The initial uptake of bis(ethylcyclopentadienyl)ruthenium after the inhibitor acetylacetone (enol) (100 Pa; a layer with a one-molecule gap in each cell wherever it stays) on adsorbate-free Ru(0001) against model SiOCH (methylated a-SiO2, 2.8 Si-bound CH3 and 1.4 OH per square nanometre) (at 10 Pa precursor) was studied in transition-state theory on optB88-vdW//r²SCAN+rVV10 (no better than guessing on published processes) (remark: r2SCAN+rVV10 missed its lab check on sticking probabilities; first steps on ideal surfaces, not a film's selectivity; one patch of a glass that a learned potential made; the limits are for a further step that takes 1 s or no time; the slab may have a lower form; this approach missed its lab check on selectivity; uptake on Ru(0001) may be too high; uptake on SiOCH may be too high), where its lower limit of log_10[R_uptake(Ru(0001))/R_uptake(SiOCH)] at 150 °C equals 14.3 and its upper limit of the log10 uptake-rate ratio Ru(0001)/SiOCH at 150 °C equals 18.0.